Calculated properties

At the r2SCAN on r2SCAN+rVV10 geometries level, a surface Si atom (bonded to 3 Si, and to Br of the adsorbate; 0.2 Å above the adsorbate-free surface's top heavy atom) beside reacted HBr (split into Br (on Si) and H (on Si)) on Si(111)-2×2 with adatoms plus rest atoms, clean (areal coverage of 0.65 per square nanometer) (remark: the real surface's full reconstruction is left out; other products may be lower) shows an atoms-in-molecules (AIM) charge on Si in the ground state of 0.64 e and a final-state partial charge on Si from Bader analysis, including the charge of the core hole of -0.37 e. According to ωB97M-V/SMD//B3LYP-D4, the fourth intermediate in the aqueous cleavage of the Si-Si bond of SiH(NH2)2-SiH3 (a cluster model of silicon-rich nitride) by HF (3 further explicit waters, etchant at 1 mol/L, associative path; at this point: with the bond broken and a new group on the center) has a net atomic charge of the silicon centre from intrinsic atomic orbitals of 1.66 e and an IAO charge q(Si) of the leaving atom of -0.29 e.